Q: What does r2SCAN-D4//ωB97X-D3(BJ) give for the bimolecular gas-phase exchange TiF4 + TiCl4 → TiClF3 + TiCl3F (remark: not checked against measurements)?
A: The 298 K reaction enthalpy is 1.4 kJ mol⁻¹.

Task: estimate the ωB97M-V//ωB97X-D3(BJ) result for the gas-phase reaction Ti(CH3O)3I + CH3OH → Ti(CH3O)4 + HI (remark: this method missed its lab check on transition metals' reaction enthalpies).
Answer: 298 K reaction enthalpy 22.8 kJ mol⁻¹, reaction free energy ΔG at 100 °C and 1 bar 26.6 kJ mol⁻¹, reaction free energy ΔG at 200 °C and 1 bar 28.2 kJ mol⁻¹, reaction free energy ΔG at 300 °C and 1 bar 29.8 kJ mol⁻¹ and reaction free energy ΔG at 400 °C and 1 bar 31.4 kJ mol⁻¹

Q: What does ωB97M-V//ωB97X-D3(BJ) give for the gas-phase oxidative addition NbCp(CO)3 + SiH2Cl2 → NbH(SiHCl2)Cp(CO)3 (remark: this method missed its lab check on transition metals' reaction enthalpies)?
A: The 298 K reaction enthalpy is -143.1 kJ mol⁻¹, the reaction free energy ΔG at 100 °C and 1 bar is -76.4 kJ mol⁻¹, the reaction free energy ΔG at 200 °C and 1 bar is -57.9 kJ mol⁻¹, the reaction free energy ΔG at 300 °C and 1 bar is -39.6 kJ mol⁻¹ and the reaction free energy ΔG at 400 °C and 1 bar is -21.4 kJ mol⁻¹.

Task: estimate the CCSD(T)//ωB97X-D3(BJ) result for the homogeneous gas reaction SiHCl3 + GeH3 → SiHCl2 + GeH3Cl (abstraction route).
Answer: 298 K reaction enthalpy 55.1 kJ mol⁻¹

Q: What does PBE0-D3(BJ)//ωB97X-D3(BJ) give for the gas-phase reaction Sn(OH)3Cl + H2O → Sn(OH)4 + HCl?
A: The 298 K reaction enthalpy is 60.9 kJ mol⁻¹.

Task: estimate the r2SCAN-D4//ωB97X-D3(BJ) result for the gas-phase reaction Ru(OH)2F3 + H2O → Ru(OH)3F2 + HF (remark: the same calculation in ωB97M-V missed its lab check on transition metals' reaction enthalpies).
Answer: 298 K reaction enthalpy -20.6 kJ mol⁻¹

Q: What does PBE0-D3(BJ)//ωB97X-D3(BJ) give for the gas-phase silylation Mo((CH3)3CN)2Cl2 + Si2H6 → Mo((CH3)3CN)2(SiH3)Cl + SiH3Cl (remark: not checked against measurements)?
A: The 298 K reaction enthalpy is 13.1 kJ mol⁻¹.

Task: estimate the ωB97M-V//ωB97X-D3(BJ) result for the gas-phase reaction SiH2Br2 + H2 → SiH3Br + HBr.
Answer: 298 K reaction enthalpy 74.6 kJ mol⁻¹, reaction free energy ΔG at 100 °C and 1 bar 66.9 kJ mol⁻¹, reaction free energy ΔG at 200 °C and 1 bar 65.0 kJ mol⁻¹, reaction free energy ΔG at 300 °C and 1 bar 63.4 kJ mol⁻¹ and reaction free energy ΔG at 400 °C and 1 bar 61.9 kJ mol⁻¹

Task: estimate the PBE0-D3(BJ)//ωB97X-D3(BJ) result for the homogeneous gas reaction NbCl5 + GeH3 → NbCl4 + GeH3Cl (abstraction route) (remark: the same calculation in ωB97M-V missed its lab check on transition metals' reaction enthalpies).
Answer: 298 K reaction enthalpy -123.8 kJ mol⁻¹

Task: estimate the PBE0-D3(BJ)//ωB97X-D3(BJ) result for the homogeneous gas reaction in which Mo(CH2CHCHCH2)2 oxidatively adds HI to afford MoH(CH2CHCHCH2)2I (remark: the same calculation in ωB97M-V missed its lab check on transition metals' reaction enthalpies; a species has a lower, rearranged form).
Answer: 298 K reaction enthalpy -180.9 kJ mol⁻¹

Q: What does PBE0-D3(BJ)//ωB97X-D3(BJ) give for the gas-phase ligand exchange WH2Cp2 + AlI3 → WHCp2I + AlHI2 (remark: not checked against measurements)?
A: The 298 K reaction enthalpy is 52.8 kJ mol⁻¹.

Task: estimate the ωB97M-V//ωB97X-D3(BJ) result for the gas-phase addition reaction of OsO4 with N2H4 giving OsO3(NH2NH)(OH) (remark: not checked against measurements; a species has a lower, rearranged form).
Answer: 298 K reaction enthalpy 53.4 kJ mol⁻¹, reaction free energy ΔG at 100 °C and 1 bar 107.3 kJ mol⁻¹, reaction free energy ΔG at 200 °C and 1 bar 121.9 kJ mol⁻¹, reaction free energy ΔG at 300 °C and 1 bar 136.3 kJ mol⁻¹ and reaction free energy ΔG at 400 °C and 1 bar 150.4 kJ mol⁻¹

Q: What does r2SCAN-D4//ωB97X-D3(BJ) give for the gas-phase reaction NbCl5 + PH3 → Nb(PH2)Cl4 + HCl (remark: the same calculation in ωB97M-V missed its lab check on transition metals' reaction enthalpies)?
A: The 298 K reaction enthalpy is 70.8 kJ mol⁻¹.

Q: What does CCSD(T)//ωB97X-D3(BJ) give for the gas-phase reaction B(CH3)(OCH3)2 + CH3OH → B(OCH3)3 + CH4?
A: The 298 K reaction enthalpy is -124.8 kJ mol⁻¹.

Task: estimate the PW6B95-D3(BJ)//ωB97X-D3(BJ) result for the homogeneous gas-phase step Sn(N(CH3)2)4 + CH3 ⟶ CH4 + Sn(CH3NCH2)(N(CH3)2)3.
Answer: 298 K reaction enthalpy -70.6 kJ mol⁻¹

Q: What does ωB97M-V//ωB97X-D3(BJ) give for the gas-phase abstraction MoH2(EtCp)2 + CH3 → MoH(EtCp)2 + CH4 (remark: this method missed its lab check on transition metals' reaction enthalpies)?
A: The 298 K reaction enthalpy is -163.0 kJ mol⁻¹, the reaction free energy ΔG at 100 °C and 1 bar is -160.4 kJ mol⁻¹, the reaction free energy ΔG at 200 °C and 1 bar is -159.2 kJ mol⁻¹, the reaction free energy ΔG at 300 °C and 1 bar is -157.8 kJ mol⁻¹ and the reaction free energy ΔG at 400 °C and 1 bar is -156.2 kJ mol⁻¹.

Q: What does PW6B95-D3(BJ)//ωB97X-D3(BJ) give for the gas-phase ligand exchange Ti(N(CH3)2)3Cp + AlCl3 → Ti(N(CH3)2)3Cl + AlCpCl2 (remark: not checked against measurements)?
A: The 298 K reaction enthalpy is -4.3 kJ mol⁻¹.

Task: estimate the PW6B95-D3(BJ)//ωB97X-D3(BJ) result for the gas-phase protolysis Rh(acac)(cod) + (CH3)3CNH2 → Rh((CH3)3CNH)(cod) + Hacac (Hacac: acetylacetone (enol), acac: acetylacetonate, cod: 1,5-cyclooctadiene) (remark: the same calculation in ωB97M-V missed its lab check on transition metals' reaction enthalpies).
Answer: 298 K reaction enthalpy 150.4 kJ mol⁻¹

Task: estimate the PBE0-D3(BJ)//ωB97X-D3(BJ) result for the gas-phase reaction Sc(CH3O)Br2 + CH3OH → Sc(CH3O)2Br + HBr (remark: the same calculation in ωB97M-V missed its lab check on transition metals' reaction enthalpies).
Answer: 298 K reaction enthalpy 33.0 kJ mol⁻¹

Q: What does ωB97M-V//ωB97X-D3(BJ) give for the gas-phase elimination of Hacac (enol acetylacetone) from Co(acac)2 + HI, forming Co(acac)I (Hacac: acetylacetone (enol), acac: acetylacetonate) (remark: this method missed its lab check on transition metals' reaction enthalpies)?
A: The 298 K reaction enthalpy is 18.7 kJ mol⁻¹, the reaction free energy ΔG at 100 °C and 1 bar is 0.9 kJ mol⁻¹, the reaction free energy ΔG at 200 °C and 1 bar is -4.0 kJ mol⁻¹, the reaction free energy ΔG at 300 °C and 1 bar is -8.8 kJ mol⁻¹ and the reaction free energy ΔG at 400 °C and 1 bar is -13.5 kJ mol⁻¹.

Q: What does PBE0-D3(BJ)//ωB97X-D3(BJ) give for the gas-phase ligand exchange SiH(N(CH3)2)3 + Zn(C2H5)2 → SiH(CH2CH3)(N(CH3)2)2 + Zn(N(CH3)2)(C2H5) (remark: not checked against measurements)?
A: The 298 K reaction enthalpy is 29.4 kJ mol⁻¹.

Q: What does PBE0-D3(BJ)//ωB97X-D3(BJ) give for the bimolecular gas-phase exchange GaH2(C2H5) + BH3 → GaH3 + BH2CH2CH3 (remark: not checked against measurements)?
A: The 298 K reaction enthalpy is -31.8 kJ mol⁻¹.

Q: What does CCSD(T)//ωB97X-D3(BJ) give for the homogeneous gas reaction in which Ir(CH2CHCH2)(CO)2 oxidatively adds HI to afford IrH(CH2CHCH2)I(CO)2 (remark: the same calculation in ωB97M-V missed its lab check on transition metals' reaction enthalpies; the path may end in a higher isomer of the product)?
A: The 298 K reaction enthalpy is -119.4 kJ mol⁻¹.

Q: What does PBE0-D3(BJ)//ωB97X-D3(BJ) give for the gas-phase abstraction ScCp2Cl + SiH3 → ScCp2 + SiH3Cl (remark: the same calculation in ωB97M-V missed its lab check on transition metals' reaction enthalpies)?
A: The 298 K reaction enthalpy is 31.3 kJ mol⁻¹.

Q: What does PBE0-D3(BJ)//ωB97X-D3(BJ) give for the bimolecular gas-phase exchange RhH(CO)4 + In(CH3)3 → Rh(CH3)(CO)4 + InH(CH3)2 (remark: not checked against measurements)?
A: The 298 K reaction enthalpy is 50.5 kJ mol⁻¹.

Task: estimate the CCSD(T)//ωB97X-D3(BJ) result for the homogeneous gas reaction in which PtCl2(CO) oxidatively adds SiHCl3 to afford PtH(SiCl3)Cl2(CO) (remark: the same calculation in ωB97M-V missed its lab check on transition metals' reaction enthalpies; a species has a lower, rearranged form).
Answer: 298 K reaction enthalpy -120.4 kJ mol⁻¹

Q: What does PBE0-D3(BJ)//ωB97X-D3(BJ) give for the gas-phase ligand exchange SiH2(OCH3)2 + AlH3 → SiH3OCH3 + AlH2(CH3O) (remark: not checked against measurements)?
A: The 298 K reaction enthalpy is -25.1 kJ mol⁻¹.

Q: What does PW6B95-D3(BJ)//ωB97X-D3(BJ) give for the gas-phase abstraction ReF6 + CH3 → ReF5 + CH3F (remark: the same calculation in ωB97M-V missed its lab check on transition metals' reaction enthalpies; strong spin-orbit coupling is left out)?
A: The 298 K reaction enthalpy is -94.5 kJ mol⁻¹.

Task: estimate the r2SCAN-D4//ωB97X-D3(BJ) result for the gas-phase protolysis Ni(CH2CHCH2)2 + PH3 → Ni(CH2CHCH2)(PH2) + CH3CHCH2 (remark: the same calculation in ωB97M-V missed its lab check on transition metals' reaction enthalpies).
Answer: 298 K reaction enthalpy 68.8 kJ mol⁻¹

Q: What does r2SCAN-D4//ωB97X-D3(BJ) give for gas-phase protolytic ligand exchange between NbBr5 and CH3CH(CH3)OH forming Nb(CH3CH(CH3)O)Br4 and HBr (remark: the same calculation in ωB97M-V missed its lab check on transition metals' reaction enthalpies)?
A: The 298 K reaction enthalpy is -46.5 kJ mol⁻¹.

Q: What does ωB97M-V//ωB97X-D3(BJ) give for the gas-phase reaction SiHCl2NH2 + NH3 → SiHCl(NH2)2 + HCl?
A: The 298 K reaction enthalpy is 24.8 kJ mol⁻¹, the reaction free energy ΔG at 100 °C and 1 bar is 28.0 kJ mol⁻¹, the reaction free energy ΔG at 200 °C and 1 bar is 28.5 kJ mol⁻¹, the reaction free energy ΔG at 300 °C and 1 bar is 28.8 kJ mol⁻¹ and the reaction free energy ΔG at 400 °C and 1 bar is 28.9 kJ mol⁻¹.